Simulation summary

HSE06 on r2SCAN geometries predicts that an O atom (bonded to 4 Zn at 1.94 to 2.30 Å) in amorphous Ga-Zn-O with Ga:Zn = 1:5 (defect-free, melt-quenched sample 3) (remark: such values missed their lab check; a learned potential made the glass) has a quadrupole coupling C_Q of ¹⁷O of 2.04 MHz.